Calculated properties

Q: What does r2SCAN give for SnGaTi4N2 in P-6m2, hexagonal (in the Zr4GaSnN2 lattice)?
A: The phonon-limited resistivity at 300 K is 63.4 μΩ cm.

Q: What does PBEsol give for rock-salt ZrN ((110)-plane biaxial strain: -1.6%)?
A: The phonon-limited resistivity at 300 K is 10.5 μΩ cm.
As measured, unstrained ZrN (cubic (A1), Fm-3m) has a resistivity of 13.6 μΩ cm.

Q: What does PBEsol give for InAg5 in P-62m, hexagonal?
A: The phonon-limited resistivity at 300 K is 4.5 μΩ cm.

Task: estimate the PBEsol result for ordered BaZn0.5Cd0.5 in P4/mmm, tetragonal (in the Ba2ZnIn lattice).
Answer: phonon-limited resistivity at 300 K 25.6 μΩ cm